Computed values

- monoclinic Cl₅Cs₄I₇Pb₄ (space group Pm, #6): r2SCAN+D3(BJ) (remark: doubtful: it includes the strain energy of another functional's geometry) formation energy per atom -1.57 eV atom⁻¹
- Hf5Mo5Ge6 (space group P321), Bi substituting for Ge (next to 2 Ge, 5 Hf and 4 Mo), 1 in 12: r2SCAN+SOC (remark: doubtful: the average over energy may be far from the value at the Fermi level itself, and can even change the other way) DOS within ~0.4 eV of EF 0.616 states/eV per atom